Computed values

| compound | space group | theory | copper electric field gradient (V<sub>zz</sub>) [×10²¹ V/m²] | Cu quadrupolar asymmetry parameter η<sub>Q</sub> | magnitude of the Cu quadrupole coupling constant [MHz] | highest nuclear quadrupole resonance frequency of copper [MHz] | gallium electric field gradient (V<sub>zz</sub>) [×10²¹ V/m²] | Ga quadrupolar asymmetry parameter η<sub>Q</sub> |
|---|---|---|---|---|---|---|---|---|
| Ga<sub>2</sub>AuCu | Imm2 | r²SCAN | 1.59 | 0.91 | 8.45 | 4.77 | -6.61 | 0.60 |